DFT results

| Crystal | System | Theory | Remark | Result |
|---|---|---|---|---|
| unsupported (011) nanosheet comprising 8 cationic layers of m-ZrO$_2$ (P21/c) | top and bottom surfaces each with 1 × (3 O exchanged for 2 N) per 38 Å² cell | one-shot HSE06 on r²SCAN+rVV10 orbitals and geometries | not checked against measurements; the k-mesh can miss a band edge | χ (mean of both faces) 1.19 eV; theoretical electronic band gap (counting any surface states) 4.74 eV |
| polar o-phase (Pca21) HfO$_2$ (111) film with 5 layers of metal ions and vacuum on both sides | polar axis c, 1 × (O²⁻ onto the positive side, O²⁻ off the negative side) per 45 Å² cell | one-shot HSE06 on r²SCAN+rVV10 orbitals and geometries | not checked against measurements; the k-mesh can miss a band edge | χ (P⁺ surface) 1.98 eV |
| a free-standing (010) film of 6 cation layers cut from brookite (Pbca) TiO2 | indexed on a 9.2 × 5.4 × 5.1 Å cell, with 5 H2O taken up on each face per 47 Å² cell | r²SCAN+rVV10 | not checked against measurements; some molecules are loosely bound and turn easily; sensitive to the arrangement of H; the k-mesh can miss a band edge | E$_{ea}$ relative to the bulk conduction-band edge (mean of both sides) 4.38 eV |
| unsupported (110) slab of rutile TiO$_2$ (space group P42/mnm) containing 6 cation layers | 2×1 cell, bare, 2 Al and 1 V_O per 38 Å² cell with Al substituted for Ti, dopants in the outermost cation layer | one-shot HSE06 on r²SCAN+rVV10 orbitals and geometries | not checked against measurements; one-shot gaps come out too wide in this compound; the k-mesh can miss a band edge | χ (dopant-side surface) 3.97 eV; depth of the conduction band minimum below the vacuum level of the far face 4.37 eV; theoretical electronic band gap (counting any surface states) 3.94 eV |
| unsupported (110) slab of rutile TiO$_2$ (space group P42/mnm) containing 6 cation layers | 2×1 cell, bare, 2 Dy and 1 V_O per 38 Å² cell with Dy substituted for Ti, dopants in the outermost cation layer | one-shot HSE06 on r²SCAN+rVV10 orbitals and geometries | not checked against measurements; includes a lasting rearrangement of the host; one-shot gaps come out too wide in this compound; the k-mesh can miss a band edge; 4f levels left out | χ (dopant-side surface) 3.89 eV; depth of the conduction band minimum below the vacuum level of the far face 4.40 eV; theoretical electronic band gap (counting any surface states) 3.87 eV |
| vacuum-separated Hf$_{0.5}$Zr$_{0.5}$O$_2$ (001) slab containing 6 cation planes and constructed from the tetragonal structure (space group P42/nmc) | 3.6 × 3.6 × 5.2 Å cell setting, Hf/Zr ordered in alternate layers, 1 O removed per 26 Å² of each surface and 2 Cl added per atom removed | one-shot HSE06 on r²SCAN+rVV10 orbitals and geometries | not checked against measurements; it may have no barrier to the lower form; only metastable; the k-mesh can miss a band edge | E$_{ea}$ relative to the bulk conduction-band edge (mean of both sides) 3.96 eV |
| unsupported (110) slab of rutile TiO$_2$ (space group P42/mnm) containing 6 cation layers | 2×1 lateral cell (38 Å²), no adsorbates, 1 substitutional Zr at Ti sites, dopants in cation layer 1 from the surface | one-shot HSE06 on r²SCAN+rVV10 orbitals and geometries | not checked against measurements; one-shot gaps come out too wide in this compound; the k-mesh can miss a band edge | χ (dopant-side surface) 4.09 eV; depth of the conduction band minimum below the vacuum level of the far face 4.42 eV; theoretical electronic band gap (counting any surface states) 3.92 eV |
| unsupported (100) slab of rutile SnO$_2$ (space group P42/mnm) containing 6 cation layers | 2×1 cell of 30 Å² with 2 (O → 2 F) exchanges per face | one-shot HSE06 on r²SCAN+rVV10 orbitals and geometries | not checked against measurements; the k-mesh can miss a band edge | E$_{ea}$ relative to the bulk conduction-band edge (mean of both sides) 7.81 eV |
| a free-standing (111) film of 5 cation layers cut from cubic (fluorite, Fm-3m) CeO2 | with 1 × (3 O replaced by 2 N) on each face per 51 Å² cell | one-shot HSE06 on r²SCAN+rVV10 orbitals and geometries | not checked against measurements; one-shot gaps come out too wide in this compound; the k-mesh can miss a band edge | χ (mean of both faces) 1.77 eV; theoretical electronic band gap (counting any surface states) 3.90 eV |